{"formula": "InGaSe2", "sg": "P3m1, No. 156", "case": "pressure: 0.5 GPa", "xc": "r²SCAN+D3(BJ)", "mean atomic volume [Å^3/atom]": 26.5}
{"formula": "Ag2GeTe3", "sg": "Cmc21", "xc": "DFT-PBEsol", "mean atomic volume [Å^3/atom]": 30.3}
{"formula": "MgPtIn", "sg": "F-43m", "xc": "DFT-PBEsol", "mean atomic volume [Å^3/atom]": 20.8}
{"formula": "RbZn5", "sg": "P6/mmm, No. 191", "xc": "DFT-r2SCAN", "mean atomic volume [Å^3/atom]": 20.0}